DFT results

At the HSE06 level, the point defect In_{Zr} in monoclinic ZrO2 (atoms exchanged with reservoirs of the pure elements) (remark: a hybrid suits this metal reservoir poorly; not checked against measurements) shows a defect formation energy ΔH_D,q (q = +1, E_F = E_V) of 7.36 eV.
According to r²SCAN with HSE06 band edges, the point defect Mn_{Cd} in hawleyite (CdS) (best-case growth conditions for incorporation, μ_Mn = -0.77 eV and μ_Cd = 0 eV with the elemental standard states as zero) (remark: the defect may not keep this charge in a larger cell; not checked against measurements) has a defect formation energy ΔH_D,q (q = +3, E_F = E_V) of 1.08 eV and a defect formation energy ΔH_D,q (q = +1, E_F = E_V) of 0.15 eV.
At the r²SCAN+rVV10 with HSE06 band edges level, the point defect Co_{i} in alpha-As2Se3 (μ_Co − μ_Co(elemental) = 0 eV) (remark: a lower state may be missing; not checked against measurements) shows a defect formation energy ΔH_D,q (q = +3, E_F = E_V) of -0.63 eV, a defect formation energy ΔH_D,q (q = +2, E_F = E_V) of -0.93 eV, a defect formation energy ΔH_D,q (q = +1, E_F = E_V) of -0.54 eV, a defect formation energy ΔH_D,q (q = 0, E_F = E_V) of 0.77 eV, a defect formation energy ΔH_D,q (q = -1, E_F = E_V) of 2.13 eV and a defect formation energy ΔH_D,q (q = -2, E_F = E_V) of 4.07 eV.
According to r²SCAN with HSE06 band edges + a polaron self-interaction correction, the point defect P_{i} in luzonite Ga0.75Al0.25As (ordered alloy, at the chemical-potential limit that minimizes the defect formation energy, μ_P = -0.24 eV referenced to the element) (remark: a lower state may be missing; not checked against measurements) has a defect formation energy ΔH_D,q (q = 0, E_F = E_V) of 3.54 eV and a ΔH_f (E_F = E_VBM + E_g/2) of 3.54 eV.
At the r²SCAN+rVV10 with HSE06 band edges level, the point defect Cr_{i} in ordered Mg0.75Cd0.25Te (P-43m) (ordered alloy, at the chemical-potential limit that minimizes the defect formation energy, μ_Cr = 0 eV referenced to the element) (remark: a lower state may be missing; not checked against measurements) shows a defect formation energy ΔH_D,q (q = +2, E_F = E_V) of -0.54 eV, a defect formation energy ΔH_D,q (q = +1, E_F = E_V) of -0.13 eV, a defect formation energy ΔH_D,q (q = 0, E_F = E_V) of 2.57 eV and a ΔH_f (E_F = E_VBM + E_g/2) of 1.24 eV.
According to r²SCAN with HSE06 band edges, the point defect Pd_{i} in Al2MgO4 spinel (Fd-3m) (optimal growth conditions for doping, Pd at 0 eV on a chemical-potential scale where the pure element is 0) (remark: a lower state may be missing; the guest may have taken a host atom's site; an unsure finite-size correction; not checked against measurements) has a defect formation energy ΔH_D,q (q = +4, E_F = E_V) of -2.66 eV.
According to HSE06, the point defect Ru_{Ge} in alpha-quartz GeO2 (atoms exchanged with reservoirs of the pure elements) (remark: not converged with the cell's size; a hybrid suits this metal reservoir poorly; not checked against measurements) has a defect formation energy ΔH_D,q (q = +3, E_F = E_V) of 0.02 eV.
According to r²SCAN with HSE06 band edges, interstitial Cl in Ga7AlAs8 (F-43m) (an ordered alloy, in the growth that favours it most, with chemical potentials relative to the elements of -1.96 eV for Cl) (remark: a lower state may be missing; not checked against measurements) has a defect formation energy ΔH_D,q (q = +1, E_F = E_V) of 2.94 eV, a defect formation energy ΔH_D,q (q = -1, E_F = E_V) of 4.75 eV and a ΔH_f (E_F = E_VBM + E_g/2) of 3.68 eV.
At the r²SCAN with HSE06 band edges level, the point defect Al_{Mg} in ordered Mg0.25Zn0.75Se (P-43m) (ordered alloy, at the chemical-potential limit that minimizes the defect formation energy, μ_Al = -0.07 eV and μ_Mg = -1.24 eV referenced to the elements) (remark: not checked against measurements) shows a defect formation energy ΔH_D,q (q = +1, E_F = E_V) of -1.88 eV and a ΔH_f (E_F = E_VBM + E_g/2) of -0.56 eV.
At the r²SCAN with HSE06 band edges level, the point defect Pd_{Ti} in rhombohedral TiBaO3 (R3m) (best-case growth conditions for incorporation, μ_Pd = -0.08 eV and μ_Ti = -8.65 eV with the elemental standard states as zero) (remark: not checked against measurements) shows a defect formation energy ΔH_D,q (q = +1, E_F = E_V) of -0.15 eV, a defect formation energy ΔH_D,q (q = 0, E_F = E_V) of 0.54 eV, a defect formation energy ΔH_D,q (q = -1, E_F = E_V) of 2.63 eV, a defect formation energy ΔH_D,q (q = -2, E_F = E_V) of 4.72 eV and a ΔH_f (E_F = E_VBM + E_g/2) of 0.54 eV.
According to r²SCAN with HSE06 band edges, the point defect W_{Si} in Si2CN4 (Aea2) (μ_W − μ_W(elemental) = -1.76 eV, μ_Si − μ_Si(elemental) = -2.98 eV) (remark: the host itself is unstable; the chemical potentials are unsure; not checked against measurements) has a defect formation energy ΔH_D,q (q = +2, E_F = E_V) of -0.70 eV, a defect formation energy ΔH_D,q (q = +1, E_F = E_V) of 0.73 eV, a defect formation energy ΔH_D,q (q = 0, E_F = E_V) of 3.47 eV, a defect formation energy ΔH_D,q (q = -1, E_F = E_V) of 7.80 eV, a defect formation energy ΔH_D,q (q = -2, E_F = E_V) of 12.14 eV and a ΔH_f (E_F = E_VBM + E_g/2) of 3.47 eV.
At the r²SCAN with HSE06 band edges + a polaron self-interaction correction level, the point defect Au_{Zn} in ordered ZnSe0.25S0.75 (P-43m) (ordered alloy, at the chemical-potential limit that minimizes the defect formation energy, μ_Au = -0.26 eV and μ_Zn = -1.7 eV referenced to the elements) (remark: not checked against measurements) shows a defect formation energy ΔH_D,q (q = 0, E_F = E_V) of 1.44 eV.
At the r²SCAN with HSE06 band edges level, the point defect Mo_{i} in ordered Ga0.25Al0.75P (P-43m) (ordered alloy, at the chemical-potential limit that minimizes the defect formation energy, μ_Mo = -0.47 eV referenced to the element) (remark: a lower state may be missing; an unsure finite-size correction; not checked against measurements) shows a defect formation energy ΔH_D,q (q = +3, E_F = E_V) of 1.67 eV.
According to r²SCAN with HSE06 band edges, the point defect Sc_{Al} in YAG (Al5Y3O12) (Ia-3d) (Wyckoff 16a site with 6 O neighbours, mean distance 1.92 Å, under the most favourable growth conditions, Δμ_Sc = -8.15 eV and Δμ_Al = -6.85 eV relative to the elemental phases) (remark: not checked against measurements) has a defect formation energy ΔH_D,q (q = 0, E_F = E_V) of 0.20 eV and a ΔH_f (E_F = E_VBM + E_g/2) of 0.20 eV.
At the r²SCAN with HSE06 band edges level, H on O's site in cubic La2O3 (Ia-3) (in the growth that favours it most, with chemical potentials relative to the elements of -1.09 eV for H and -6.12 eV for O) (remark: not checked against measurements) shows a defect formation energy ΔH_D,q (q = +1, E_F = E_V) of -3.78 eV and a ΔH_f (E_F = E_VBM + E_g/2) of -1.32 eV.
According to r²SCAN+rVV10 with HSE06 band edges, the point defect Pt_{Al} in AlSb (best-case growth conditions for incorporation, μ_Pt = -1.91 eV and μ_Al = -0.48 eV with the elemental standard states as zero) (remark: not checked against measurements) has a defect formation energy ΔH_D,q (q = +1, E_F = E_V) of 2.74 eV, a defect formation energy ΔH_D,q (q = 0, E_F = E_V) of 3.16 eV, a defect formation energy ΔH_D,q (q = -1, E_F = E_V) of 4.00 eV, a defect formation energy ΔH_D,q (q = -2, E_F = E_V) of 5.34 eV, a defect formation energy ΔH_D,q (q = -3, E_F = E_V) of 7.13 eV and a ΔH_f (E_F = E_VBM + E_g/2) of 3.12 eV.
At the r²SCAN+rVV10 with HSE06 band edges level, Ru on Pb's site in galena (PbS) (Fm-3m) (in the growth that favours it most, with chemical potentials relative to the elements of 0 eV for Ru and -0.23 eV for Pb) (remark: not checked against measurements) shows a defect formation energy ΔH_D,q (q = +3, E_F = E_V) of 1.61 eV, a defect formation energy ΔH_D,q (q = +2, E_F = E_V) of 1.64 eV, a defect formation energy ΔH_D,q (q = +1, E_F = E_V) of 1.86 eV, a defect formation energy ΔH_D,q (q = 0, E_F = E_V) of 2.44 eV, a defect formation energy ΔH_D,q (q = -1, E_F = E_V) of 3.63 eV and a defect formation energy ΔH_D,q (q = -2, E_F = E_V) of 4.35 eV.
At the HSE06 level, Fe on Li's site in ferroelectric LiNbO3 (R3c) (with the pure elements as reservoirs) (remark: a hybrid suits this metal reservoir poorly; not checked against measurements) shows a defect formation energy ΔH_D,q (q = +1, E_F = E_V) of -1.99 eV, a defect formation energy ΔH_D,q (q = 0, E_F = E_V) of 2.67 eV and a defect formation energy ΔH_D,q (q = -1, E_F = E_V) of 7.48 eV.
At the HSE06 level, the point defect P_{Si} in sinoite (Si2ON2) (atoms exchanged with reservoirs of the pure elements) (remark: not checked against measurements) shows a defect formation energy ΔH_D,q (q = -3, E_F = E_V) of 20.69 eV.
According to r²SCAN+rVV10 with HSE06 band edges, the point defect Ir_{Al} in ordered In0.75Al0.25As (P-43m) (ordered alloy, at the chemical-potential limit that minimizes the defect formation energy, μ_Ir = -1.1 eV and μ_Al = -0.93 eV referenced to the elements) (remark: the defect may not keep this charge in a larger cell; not checked against measurements) has a defect formation energy ΔH_D,q (q = +3, E_F = E_V) of 2.92 eV and a defect formation energy ΔH_D,q (q = -2, E_F = E_V) of 5.54 eV.
At the HSE06 level, the point defect Er_{Hf} in HfO2 (P42/nmc) (atoms exchanged with reservoirs of the pure elements) (remark: a hybrid suits this metal reservoir poorly; the guest's 4f shell is frozen; not checked against measurements) shows a defect formation energy ΔH_D,q (q = +1, E_F = E_V) of 0.72 eV.
According to r²SCAN with HSE06 band edges, the point defect Ru_{Al} in ordered AlSb0.125As0.875 (F-43m) (ordered alloy, 16e Wyckoff site, As3Sb1 coordination, average bond length 2.49 Å, defect-favouring growth limit, μ_Ru = -1.22 eV and μ_Al = -0.54 eV referenced to the pure elements) (remark: not checked against measurements) has a defect formation energy ΔH_D,q (q = +1, E_F = E_V) of 2.46 eV, a defect formation energy ΔH_D,q (q = 0, E_F = E_V) of 3.35 eV, a defect formation energy ΔH_D,q (q = -1, E_F = E_V) of 4.78 eV, a defect formation energy ΔH_D,q (q = -2, E_F = E_V) of 6.91 eV and a ΔH_f (E_F = E_VBM + E_g/2) of 3.29 eV.
According to HSE06, Re on Hf's site in HfZrO4 (P-1) (an ordered alloy, with the pure elements as reservoirs) (remark: a hybrid suits this metal reservoir poorly; not checked against measurements) has a defect formation energy ΔH_D,q (q = -1, E_F = E_V) of 12.36 eV and a defect formation energy ΔH_D,q (q = -3, E_F = E_V) of 22.42 eV.
At the r²SCAN+rVV10 with HSE06 band edges level, the point defect W_{Pb} in rock-salt PbSe (Fm-3m) (best-case growth conditions for incorporation, μ_W = 0 eV and μ_Pb = -0.41 eV with the elemental standard states as zero) (remark: not checked against measurements) shows a defect formation energy ΔH_D,q (q = +4, E_F = E_V) of 1.02 eV, a defect formation energy ΔH_D,q (q = +3, E_F = E_V) of 1.28 eV, a defect formation energy ΔH_D,q (q = +2, E_F = E_V) of 1.54 eV, a defect formation energy ΔH_D,q (q = +1, E_F = E_V) of 1.95 eV and a ΔH_f (E_F = E_VBM + E_g/2) of 2.26 eV.
According to r²SCAN+rVV10 with HSE06 band edges, interstitial O in rhombohedral Bi2Se3 (R-3m) (in the growth that favours it most, with chemical potentials relative to the elements of -1.69 eV for O) (remark: a lower state may be missing; not checked against measurements) has a defect formation energy ΔH_D,q (q = 0, E_F = E_V) of 1.50 eV, a defect formation energy ΔH_D,q (q = -2, E_F = E_V) of 2.48 eV and a ΔH_f (E_F = E_VBM + E_g/2) of 1.50 eV.
At the r²SCAN with HSE06 band edges + a hydrogenic model with r²SCAN's band mass level, the point defect K_{i} in ZnSe (optimal growth conditions for doping, K at -1.4 eV on a chemical-potential scale where the pure element is 0) (remark: a lower state may be missing; not checked against measurements) shows a defect formation energy ΔH_D,q (q = 0, E_F = E_V) of 3.83 eV.
According to r²SCAN with HSE06 band edges, the point defect Ag_{i} in ordered In0.25Al0.75P (P-43m) (ordered alloy, at the chemical-potential limit that minimizes the defect formation energy, μ_Ag = 0 eV referenced to the element) (remark: a lower state may be missing; not checked against measurements) has a defect formation energy ΔH_D,q (q = +1, E_F = E_V) of 0.65 eV, a defect formation energy ΔH_D,q (q = -1, E_F = E_V) of 5.38 eV and a ΔH_f (E_F = E_VBM + E_g/2) of 1.85 eV.
At the r²SCAN+rVV10 with HSE06 band edges level, interstitial Fe in MgZnSe2 (P-4m2) (an ordered alloy, in the growth that favours it most, with chemical potentials relative to the elements of 0 eV for Fe) (remark: a lower state may be missing; an unsure finite-size correction; not checked against measurements) shows a defect formation energy ΔH_D,q (q = +3, E_F = E_V) of -0.72 eV.
At the r²SCAN+rVV10 with HSE06 band edges level, the point defect Ge_{As} in ordered AlSb0.75As0.25 (P-43m) (ordered alloy, at the chemical-potential limit that minimizes the defect formation energy, μ_Ge = 0 eV and μ_As = -1.22 eV referenced to the elements) (remark: not checked against measurements) shows a defect formation energy ΔH_D,q (q = -1, E_F = E_V) of 0.84 eV and a ΔH_f (E_F = E_VBM + E_g/2) of 0.13 eV.
According to r²SCAN with HSE06 band edges, the point defect Cr_{i} in ordered Ga0.75Al0.25P (P-43m) (ordered alloy, at the chemical-potential limit that minimizes the defect formation energy, μ_Cr = -0.19 eV referenced to the element) (remark: a lower state may be missing; not checked against measurements) has a defect formation energy ΔH_D,q (q = +2, E_F = E_V) of 0.81 eV, a defect formation energy ΔH_D,q (q = +1, E_F = E_V) of 0.96 eV, a defect formation energy ΔH_D,q (q = 0, E_F = E_V) of 3.18 eV and a ΔH_f (E_F = E_VBM + E_g/2) of 2.11 eV.
According to r²SCAN+rVV10 with HSE06 band edges, the point defect Zr_{Sb} in BiSbTe3 (P2/m) (ordered alloy, at the chemical-potential limit that minimizes the defect formation energy, μ_Zr = -2.74 eV and μ_Sb = 0 eV referenced to the elements) (remark: an unsure finite-size correction; not checked against measurements) has a defect formation energy ΔH_D,q (q = +1, E_F = E_V) of 0.19 eV and a ΔH_f (E_F = E_VBM + E_g/2) of 0.49 eV.
At the r²SCAN with HSE06 band edges level, the point defect Pt_{Si} in zircon-type ZrSiO4 (best-case growth conditions for incorporation, μ_Pt = 0 eV and μ_Si = -7.11 eV with the elemental standard states as zero) (remark: not checked against measurements) shows a defect formation energy ΔH_D,q (q = +2, E_F = E_V) of 1.41 eV, a defect formation energy ΔH_D,q (q = +1, E_F = E_V) of 2.18 eV, a defect formation energy ΔH_D,q (q = 0, E_F = E_V) of 3.99 eV, a defect formation energy ΔH_D,q (q = -1, E_F = E_V) of 7.14 eV, a defect formation energy ΔH_D,q (q = -2, E_F = E_V) of 11.11 eV and a defect formation energy ΔH_D,q (q = -3, E_F = E_V) of 15.94 eV.